{"compound": "single Rh atom adsorbed on a pseudomorphic Ru single layer on Rh(111)", "method": "transition-state theory on RPBE with PBEsol's prefactor", "remark": "not checked against measurements; the added element's arrangement is assumed", "k_hop per path along the easiest direction (T = 25 °C) [s⁻¹]": 3.1e+06, "k_hop per path along the easiest direction (T = 100 °C) [s⁻¹]": 4.9e+07, "k_hop per path along the easiest direction (T = 250 °C) [s⁻¹]": 1.2e+09, "k_hop per path along the easiest direction (T = 400 °C) [s⁻¹]": 6.6e+09}